Simulation summary

| crystal | case | method | remark | ¹⁷O NMR quadrupolar coupling parameter C_Q [MHz] |
|---|---|---|---|---|
| amorphous InGaZnO4 | O atom (bonded to 2 In and 1 Zn; 3.92 Å from the defect) at interstitial H (charge +1; as a hydroxyl; nearest metals In at 2.5 Å, In at 2.7 Å, Ga at 2.7 Å, Ga at 2.9 Å and In at 3.1 Å) | LAK on r²SCAN geometries | such values missed their lab check; a learned potential made the glass | 5.31 |